First-principles data

| Crystal | Space group | Case | Functional | Remark | Result |
|---|---|---|---|---|---|
| c-diindium trioxide | - | S incorporated on the O sublattice | r2SCAN meta-GGA | - | net atomic charge of S from Bader analysis, defect charge state +6 2.57 e; net atomic charge of S from Bader analysis, defect charge state +4 1.20 e; net atomic charge of S from Bader analysis, defect charge state +2 -0.10 e; net atomic charge of S from Bader analysis, defect charge state 0 -0.98 e |
| tetragonal perovskite barium metatitanate | - | S incorporated on the O sublattice, at the 1b Wyckoff position with 2 Ti nearest neighbours, average distance 2.05 Å | r2SCAN meta-GGA | the perfect host is probably unstable at 0 K | net atomic charge of S from Bader analysis, defect charge state +3 0.30 e; net atomic charge of S from Bader analysis, defect charge state +2 -0.17 e; net atomic charge of S from Bader analysis, defect charge state 0 -1.15 e |
| polar orthorhombic hafnium(IV) oxide | Pca2$_1$ | S incorporated on the O sublattice, substitutional site 4a, first coordination shell 3 × Hf and 1 × O, average site-to-neighbour distance 2.21 Å | r2SCAN meta-GGA | this charge state isn't settled | net atomic charge of S from Bader analysis, defect charge state -2 -1.18 e; net atomic charge of S from Bader analysis, defect charge state -4 -1.20 e |
| GeAsSe | Pnna | S incorporated on the Se sublattice | r2SCAN+rVV10 | this charge state isn't settled | net atomic charge of S from Bader analysis, defect charge state -2 -0.79 e |